Formula; Space group; Case; Method; Effective mass of electrons [m₀]
Na₂ZnSiSe₄; I4̄, no. 82; at 6 gigapascals; vdW-DF; 0.23